PBEsol predicts that STO (space group P4mm) has a theoretical density of 5.147 g/cc, an average nearest-neighbor distance ⟨d_NN⟩ of 2.078 Å, an a-axis length of 3.894 Å, a cell parameter along the c axis of 3.905 Å and a minimum nearest-neighbour distance for Ti of 1.890 Å. In experiments on SrTiO3 (isometric, Pm-3m), the density is 5.13 g/cm³ (single crystal).

PBEsol gives Ti₂PdPt intermetallic (space group Pmm2) a theoretical density of 10.94 g/cc, an average nearest-neighbor distance ⟨d_NN⟩ of 2.715 Å, an a-axis length of 2.742 Å, a cell parameter along the b axis of 4.567 Å, a cell parameter along the c axis of 4.817 Å and a ⟨d_NN⟩ (Pt site, 12-fold coordination) of 2.771 Å.

PBE predicts that sodium neodymium zirconium oxide (NaNdZr₂O₆) (space group Fm3̄m) has a theoretical density of 5.223 g/cc, an average nearest-neighbor distance ⟨d_NN⟩ of 2.240 Å, an a-axis length of 8.275 Å and a ⟨d_NN⟩ (Nd site, 12-fold coordination) of 2.926 Å.

PBE gives GeScSbS₄ (space group I4̄m2) a theoretical density of 3.930 g/cc, an average nearest-neighbor distance ⟨d_NN⟩ of 2.631 Å, an a-axis length of 5.382 Å, a cell parameter along the c axis of 10.72 Å and a ⟨d_NN⟩ (Sc site, 6-fold coordination) of 2.644 Å.

PBE predicts that NbWCSi (space group R3m) has a theoretical density of 9.574 g/cc, an average nearest-neighbor distance ⟨d_NN⟩ of 2.278 Å, an a-axis length of 3.123 Å, a cell parameter along the c axis of 19.51 Å and a ⟨d_NN⟩ (W site, 3-fold coordination) of 2.117 Å.

PBE+D3(BJ) predicts that rock salt bismuth monoselenide has a theoretical density of 8.515 g/cc, an average nearest-neighbor distance ⟨d_NN⟩ of 3.039 Å, an a-axis length of 6.079 Å and a minimum nearest-neighbour distance for Bi of 3.039 Å. When BiSe (Fm-3m) is measured, a = 5.99 Å (halite, 298 K). When BiSe (hexagonal, P-3m1) is measured, the density is 8.4 g/cm³.

PBEsol predicts that thallium tin selenide (Tl₂SnSe₃) (space group P1̄) has a theoretical density of 7.208 g/cc, an average nearest-neighbor distance ⟨d_NN⟩ of 2.734 Å, an a-axis length of 6.475 Å, a cell parameter along the b axis of 7.182 Å, a cell parameter along the c axis of 7.960 Å and an average distance from the Tl site to its first coordination shell of 3.509 Å. When Tl2SnSe3 (orthorhombic, Pnma) is measured, the density is 7.2 g/cm³ (calculated from lattice parameters, X-ray).

PBEsol predicts that platinum nickel silicide (PtNiSi) (space group F4̄3m) (+3% equibiaxial strain in (110)) has a theoretical density of 11.19 g/cc, an average nearest-neighbor distance ⟨d_NN⟩ of 2.348 Å, a minimum distance from Si to its nearest neighbors of 2.339 Å, a longest Si–X distance (X = first-shell neighbor) of 2.438 Å and a lattice strain Δd/d_0 of the (110) planes of -4.058 %.

r2SCAN predicts that lanthanum copper oxysulfide (space group P4/nmm) has a theoretical density of 6.167 g/cc, an average nearest-neighbor distance ⟨d_NN⟩ of 2.381 Å, an a-axis length of 3.977 Å, a cell parameter along the c axis of 8.530 Å and a ⟨d_NN⟩ (S site, 4-fold coordination) of 2.405 Å. Experiment gives it a density of 6.14 g/cm³ (measured density) and a = 3.993, c = 8.553 Å (ZrCuSiAs type).

PBEsol gives ordered GeS₀.₅Te₀.₅ (space group Pmmn) a theoretical density of 5.611 g/cc, an average nearest-neighbor distance ⟨d_NN⟩ of 2.699 Å, an a-axis length of 3.965 Å, a cell parameter along the b axis of 5.684 Å, a cell parameter along the c axis of 8.007 Å and a ⟨d_NN⟩ (Ge site, 6-fold coordination) of 2.833 Å.

PBEsol predicts that Na₂FI (space group R3̄m) has a theoretical density of 3.620 g/cc, an average nearest-neighbor distance ⟨d_NN⟩ of 2.700 Å, an a-axis length of 3.956 Å, a cell parameter along the c axis of 19.48 Å and a ⟨d_NN⟩ (I site, 6-fold coordination) of 3.073 Å.

LDA predicts that Sc₇BN₈ (space group Cmmm) has a theoretical density of 4.376 g/cc, an average nearest-neighbor distance ⟨d_NN⟩ of 2.122 Å, an a-axis length of 6.131 Å, a cell parameter along the b axis of 17.70 Å, a cell parameter along the c axis of 3.059 Å and a ⟨d_NN⟩ (B site, 6-fold coordination) of 2.079 Å.

PBE predicts that InAl5N6 (space group R3) has a theoretical density of 4.044 g/cc, an average nearest-neighbor distance ⟨d_NN⟩ of 1.923 Å, an a-axis length of 5.545 Å, a cell parameter along the c axis of 15.44 Å and a ⟨d_NN⟩ (In site, 4-fold coordination) of 2.136 Å.

PBEsol predicts that ordered In₀.₅Al₁.₅O₃ (space group R3) has a theoretical density of 5.111 g/cc, an average nearest-neighbor distance ⟨d_NN⟩ of 1.898 Å, an a-axis length of 4.965 Å, a cell parameter along the c axis of 13.32 Å and a ⟨d_NN⟩ (In site, 6-fold coordination) of 2.174 Å.

PBEsol gives titanium molybdenum carbide (Ti₅MoC₆) (space group C2/m) a theoretical density of 5.687 g/cc, an average nearest-neighbor distance ⟨d_NN⟩ of 2.142 Å, an a-axis length of 5.260 Å, a cell parameter along the b axis of 9.114 Å, a cell parameter along the c axis of 5.262 Å and a conventional unit-cell parameter β of 109.5 degrees.

PBEsol gives magnesium cadmium zinc oxide (MgCdZnO₃) (space group P1) (P1 ordered phase, 69% dissimilar pairs) a theoretical density of 5.243 g/cc, an average nearest-neighbor distance ⟨d_NN⟩ of 2.006 Å, an a-axis length of 6.349 Å, a cell parameter along the b axis of 6.769 Å and a cell parameter along the c axis of 8.594 Å.